Simulation summary

| Compound | Symmetry | Method | Remark | Energy of mixing from RhAsS and RhAsSe in the Pmn21 structure [meV/atom] |
|---|---|---|---|---|
| Rh4As4SeS3 | Cm, #8 | LDA | doubtful: it includes the strain energy of another functional's geometry | 8.069 |
| Rh4As4Se3S | Cm, #8 | LDA | doubtful: it includes the strain energy of another functional's geometry | 7.620 |